Simulation summary

| crystal | space group | system | method | remark | formation enthalpy [eV] |
|---|---|---|---|---|---|
| PtTa2Se6 | - | neutral missing selenium atom (site 1 of 3) in a sheet, pure-element reservoirs, 27-atom supercell | DFT-HSE06 | doubtful: it includes the strain energy of another functional's geometry | 2.87 |
| tetragonal Y5Pd4Ga | P4/mmm, #123 | neutral missing yttrium atom (site 1 of 3), pure-element reservoirs, 40-atom supercell | PET-OMat-S (machine-learned potential) | - | 2.27 |
| trigonal BaPdSbO6 | P312, #149 | neutral missing oxygen atom, pure-element reservoirs, 27-atom supercell | DFT-r2SCAN | - | 0.50 |
| hexagonal Hf6Zr2Mn | P-62m, #189 | neutral missing hafnium atom (14-fold site), pure-element reservoirs, 27-atom supercell | PET-OMat-S (machine-learned potential) | - | 2.76 |
| SrW4O12 | Im-3m | neutral C interstitial, 34-atom cell, from the pure elements | vdW-DF2 | doubtful: it includes the strain energy of another functional's geometry | 7.82 |
| FeCoNiB3 | Cm | neutral Ni vacancy (site 1 of 2), 36-atom cell, from the pure elements | DFT-PBEsol | - | 2.05 |
| monoclinic Zn8SeTe7 | Cm, #8 | neutral zinc self-interstitial, pure-element reservoirs, 32-atom supercell | r2SCAN+SOC | doubtful: it includes the strain energy of another functional's geometry | 2.15 |
| orthorhombic Nb2W3MoC6 | Pmm2, #25 | neutral missing carbon atom (site 3 of 6), pure-element reservoirs, 48-atom supercell | DFT-PBEsol | - | 2.00 |
| In5Ga2As2Sb5 | R3m | neutral Sb-on-In antisite (site 3 of 5), 42-atom cell, from the pure elements | DFT-HSE06 | doubtful: it includes the strain energy of another functional's geometry | 1.80 |
| triclinic CaTl2Br4 | P-1, #2 | neutral missing bromine atom (2-fold site), pure-element reservoirs, 35-atom supercell | DFT-PBEsol | - | 3.72 |
| trigonal BaMnS2O8 | P321, #150 | neutral missing oxygen atom (3-fold site), pure-element reservoirs, 36-atom supercell | DFT-HSE06 | doubtful: it includes the strain energy of another functional's geometry | 2.81 |
| trigonal CdZn5SeTe5 | P3m1, #156 | neutral fluorine interstitial defect, pure-element reservoirs, 36-atom supercell | DFT-PBEsol | - | -1.87 |